Computed values

BiCu3Fe4O12 (bismuth copper iron oxide) (R-3) | DFT (r2SCAN) | shear modulus 100 GPa | Young's modulus 257 GPa
IrPtSnSiSb (P1) | r2SCAN+rVV10 | volume 19.2 Å³/atom
intermetallic U2Ir3Ga (Pbcm) | DFT (r2SCAN) | calculated band gap 0.00 eV
Ir2O5 (iridium oxide) (C2/c) | r2SCAN+rVV10 | largest atomic moment 0.26 μB | magnetisation 0.00 T | size of the spin polarisation at Fermi level 0.00 % | lead of parallel spins over the best other order -11 meV per magnetic atom